Simulation summary

PBE0-D3(BJ)//ωB97X-D3(BJ) predicts that the gas-phase dissociative ionization e⁻ + AuCl(NH3) → AuCl⁺ + NH3 + 2 e⁻ (remark: not checked against measurements) has a thermodynamic threshold energy at 0 K of 12.26 eV.
ωB97M-V//r2SCAN+rVV10 with a CCSD(T) cluster correction predicts that the reaction GeH2(g) + Cl* → GeH2Cl* (insertion in a surface bond) at a surface Si atom on Si(001) surface with a 2×1 surface unit cell and Cl termination (2.36 nm² slab cell) (remark: not checked against measurements) has a forward reaction barrier from the adsorbed state of 0.12 eV, a TS energy vs. separated reactants of -0.23 eV, a reverse barrier of 1.56 eV and a maximum uphill energy along the reaction pathway, from any state to any later one of 0.12 eV.
hybrid DFT (HSE06) predicts that N on O's site in amorphous In-Ga-Zn oxide (In:Ga:Zn = 1:1:2) (mean over sites) (remark: a learned potential made the glass; not checked against measurements, and a related check on crystals missed) has a (+/-) level relative to the valence band maximum of 1.45 eV.
HSE06 on r2SCAN geometries (VASP) gives Ga on Al's site at the intrinsic stacking fault on (111) in AlSb [F-43m] (charge 0) (remark: not checked against measurements) a ΔE_seg (site adjacent to the fault plane, nearest position, negative = segregation favored) of 0.007 eV and a minimum segregation energy among sites near the fault, negative if attractive of 0.004 eV.
DFT (r2SCAN) gives Mg replacing Si neighboring a H interstitial defect in β-Si₃N₄ [P6₃/m, no. 176] (charge -1, C1 symmetry, local vibrational mode: the 3rd highest of 3 found about its light atoms, mostly of atoms other than the defect's H, in a phonon gap) (remark: further local modes may be missing; may lie within the host's longitudinal optical band) a fraction of the mode's kinetic energy on one N atom 1.04 Å from the defect H atom of 0.50, a fraction of the mode's kinetic energy on a nearby Si atom (larger contribution of 2 such atoms) of 0.14 and a squared amplitude of the normalized mass-weighted eigenvector on a nearby Si atom (smaller value of 2 such atoms) of 0.14.
HSE06 on r2SCAN geometries predicts that an In atom (neighbours O at 2.08, 2.09, 2.23, 2.23 and 2.25 Å; nearest metal Zn at 3.08 Å; 2.18 Å from the defect) at an O vacancy (charge +1; the missing O was bonded to 1 In and 2 Ga; nearest metals Ga at 1.7 Å, In at 2.2 Å, Ga at 2.5 Å, Zn at 3.0 Å and Ga at 3.5 Å) in low-density a-InGaZnO₄ (ρ = 5.53 g/cm³) (remark: not checked against measurements; a learned potential made the glass; it may ionize in a larger cell; this method's Ga and In couplings were 30 to 70% too small in two measured radicals; the isotropic part lacks core polarization; this form is never the stable one in HSE06) has an isotropic part of the ¹¹⁵In hyperfine tensor of 700 MHz, an A_min(¹¹⁵In) (hyperfine principal value of smallest magnitude) of 671 MHz, a ¹¹⁵In A-tensor principal value (middle by absolute value) of 672 MHz and a largest-magnitude principal value of the ¹¹⁵In hyperfine tensor of 758 MHz.
PBEsol (partly with r2SCAN force constants) + T-matrix and Boltzmann transport predicts that Bi on Si's site in 4H-SiC [P63mc] (4H polytype, hexagonal (h) Si site, charge +1, no free-carrier scattering, 1e20 defects/cm³) (remark: the same calculation in r2SCAN missed its lab check on dopants that give free carriers; the defect's scattering is probably a little low; from a small supercell, whose images affect the defect strongly) has a mode-averaged phonon-defect scattering rate at 2 THz with only the interatomic force constants (IFCs) perturbed of 0.047 ns⁻¹, a mode-averaged phonon-defect scattering rate at 3 THz with only the interatomic force constants (IFCs) perturbed of 0.31 ns⁻¹, a mode-averaged phonon-defect scattering rate at 4 THz with only the interatomic force constants (IFCs) perturbed of 1.3 ns⁻¹, a mode-averaged phonon-defect scattering rate at 6 THz with only the interatomic force constants (IFCs) perturbed of 17 ns⁻¹, a mode-averaged phonon-defect scattering rate at 8 THz with only the interatomic force constants (IFCs) perturbed of 89 ns⁻¹ and a mode-averaged phonon-defect scattering rate at 12 THz with only the interatomic force constants (IFCs) perturbed of 24 ns⁻¹.
HSE06 on r2SCAN+rVV10 geometries predicts that hexagonal 2H-MoS₂ (P63/mmc) with S sites 2.08% occupied by As (7.7×10²⁰ dopants/cm³) (periodically doped bulk layered solid, neutral dopants, cell held at the pristine r2SCAN+rVV10 size and shape, no spin-orbit interaction) (remark: not checked against measurements) has a distance of E_F below the VB edge (undoped host, equal number of holes, jellium countercharge) of 0.426 eV.
PBEsol (partly with r2SCAN force constants) + T-matrix and Boltzmann transport gives Ti replacing Al in B3 AlP (charge state +1, free-carrier scattering neglected, defect concentration 1 × 10²⁰ cm⁻³) (remark: the same calculation in r2SCAN missed its lab check on dopants that give free carriers) a lattice thermal conductivity at 300 K with defect scattering from the mass difference only of 69.5 W/m-K.
optB88-vdW//rev-vdW-DF2 predicts that the reaction SiH3OC(CH3)(CHC(CH3)(O))* → acac* + SiH3* on Ni(111) (acac: acetylacetonate) (remark: not checked against measurements; a lower, chelated state may have been missed) has an energy of reaction with all species adsorbed separately of -1.44 eV.
r2SCAN on PBEsol geometries gives a random distribution of interstitial carbon in Co [P6₃/mmc, no. 194] (defect-to-lattice-site ratio 3.1:100, initial spin moments aligned parallel) (remark: this functional tends to overestimate metals' moments) a site-averaged absolute magnetic moment of 1.69 μ_B and a highest absolute value of the atom-resolved magnetic moments m_i of 1.90 μ_B.
ωB97M-V//ωB97X-D3(BJ) predicts that the gas-phase dissociation Ti(NH2)(NMe2) → Ti(NH2) + NMe2 (remark: not checked against measurements; a structure keeps a stray imaginary mode) has a BDE at 0 K of 3.47 eV.
hybrid DFT (HSE06) predicts that an O vacancy with added 2 F near the interface of amorphous HfO2 on amorphous In3GaZn2O8 (0.1 Å into the amorphous HfO2 from interface 1) (remark: one site in one model; a lower structure may be missing; not checked against measurements) has a binding energy of 2 F relative to free atoms (positive = bound), with the Fermi level at the valence band maximum of amorphous In₃GaZn₂O₈ of 4.58 eV, a total binding energy with respect to 2 isolated F atoms (positive = stable), Fermi level at the middle of the a-In₃GaZn₂O₈ band gap of 6.48 eV and a binding energy of 2 F relative to free atoms (positive = bound), with the Fermi level at the conduction band minimum of amorphous In₃GaZn₂O₈ of 8.75 eV.
RPBE//rev-vdW-DF2 predicts that the loss of the CH₃NC(CH₂)NCH₃ ligand from Ni(CH₃NC(CH₂)NCH₃)* to give Ni* + CH₃NC(CH₂)NCH₃* on the Si termination of NiSi₂(111) (remark: this method puts whole depositions too far uphill) has an energy of reaction with all species adsorbed separately of -0.33 eV.
DFT (r2SCAN) predicts that an O atom (bonded to 2 In and 1 Ga; 3.74 Å from the defect) at interstitial H (charge -1; as H on metal; nearest metals Ga at 1.7 Å, In at 2.0 Å, Ga at 3.3 Å, In at 3.3 Å and In at 3.4 Å) in amorphous indium-gallium oxide (1:1 In:Ga) (remark: such values missed their lab check; a learned potential made the glass; usually not the lowest form at this charge) has a ¹⁷O quadrupolar coupling constant C_Q of 3.78 MHz and an EFG asymmetry parameter η of 0.46.
RPBE gives a 5-atom Cu cluster on Ru(0001), with a full layer of H in fcc hollows (putative global minimum, unreacted with the surface) (remark: the same calculation in r2SCAN+rVV10 missed its lab check) a −E_form per atom of the adsorbed cluster, relative to isolated adatoms (positive = stable) of 0.43 eV, a formation energy per atom with respect to bulk metal of 0.72 eV and a cohesive energy per atom of the adsorbed cluster, including its bonding to the surface, vs. free atoms (positive = bound) of 2.32 eV.